Within HSE06+D3, triclinic C₇H₇ClN₂S in P1̄ (pressurized to 2 GPa) is found to have a lattice constant a of 5.109 Å, a lattice constant b of 8.408 Å, a lattice constant c of 8.805 Å, a density of 1.688 g/cm³, a mean distance to the nearest neighbour of 1.179 Å and a mean distance from the Cl site to its first shell of neighbours of 1.717 Å.
Within r2SCAN meta-GGA, GeSiC in Ima2 (at 3 GPa) is found to have a lattice constant a of 2.568 Å, a lattice constant b of 5.250 Å, a lattice constant c of 11.83 Å, a density of 4.696 g/cm³, a mean distance to the nearest neighbour of 1.857 Å and a shortest distance from Ge to its first shell of neighbours of 2.134 Å.